the (30-31)[1-210] symmetric tilt grain boundary in hcp Zr | r²SCAN (remark: not checked against measurements) | Griffith work of fracture of the perfect crystal on the boundary planes: 3.56 J/m^2
boundary of a (11-24) twin in WC (structure type WC) | r²SCAN (remark: not checked against measurements) | Griffith work of fracture of the perfect crystal on the boundary planes: 9.94 J/m^2